Computed values

[optB86b-vdW] ordered TiSnTe₁.₅S₀.₅Se₂ (space group P1) (remark: doubtful: it includes the strain energy of another functional's geometry): ΔE_f = -0.44 eV per atom
[r2SCAN] AlMn₃V₂ (space group Cmmm) (remark: doubtful): magnetization M = 0.67 μB/atom